{"compound": "clean m-HfO₂(001)", "system": "Cl atom (bonded to 2 Hf of the surface; Cl-surface Hf 2.51 to 2.79 Å) of reacted Si2Cl6 (split into Cl4Si2 (on O) and 2 × Cl (on Hf)), coverage = 0.95/nm2", "method": "HSE06 ΔSCF on r2SCAN+rVV10 geometries", "remark": "its lab check passed, but had no case like this; the surface is metastable, as it has a lower form; other products may be lower", "core-level Cl 2p3/2 binding energy (from the vacuum level of the adsorbate-free surface, calibrated to one measured line) [eV]": 204.90}